First-principles data

At the r2SCAN meta-GGA level, Sc4Ag2ZnGa (space group R-3m) shows a length of lattice vector a of 4.783 Å, a unit-cell edge length c of 23.46 Å, a mass per unit volume of 5.687 g/cm3, an average nearest-neighbor distance of 2.904 Å and a closest atom–atom distance of 2.878 Å.

According to r2SCAN meta-GGA, Pb_Zn in stannite Cu2ZnGeS4 (space group #121) (1/4 substitution) has a length of lattice vector a of 5.412 Å, a unit-cell edge length c of 10.53 Å, an average distance from the impurity site to the 4 nearest atoms of 2.737 Å and a change in average atomic volume of 4.054 %.